Simulation summary

We ran r2SCAN+rVV10 on the reaction Sn-O-H* + GaMe3 → Sn-O-GaMe2* + CH4 (next cycle's ligand exchange; following O-H* + SnCl4 → O-SnCl3* + HCl and then O-SnCl3* + H2O → O-SnCl2(OH)* + HCl and then O-SnCl2(OH)* + H2O → O-SnCl(OH)2* + HCl and then O-SnCl(OH)2* + H2O → O-Sn(OH)3* + HCl; the grafted Sn is bonded to one O and one OH of the surface) on α-cristobalite SiO2(101) with a single-silanol surface concentration of 4.9 × 10¹⁴ cm⁻² (computational cell spanning 1.63 nm^2) (remark: the starting surface has a lower form) and found that its H-C distance at the transition state (a bond that the reaction forms) is 1.36 Å, its Ga-O distance at the transition state (a bond that the reaction forms) is 3.12 Å, its O-H distance at the transition state (a bond that the reaction breaks) is 1.29 Å, its Ga-C distance at the transition state (a bond that the reaction breaks) is 2.19 Å and its lower bound on the transition state's imaginary frequency is 1082 cm-1.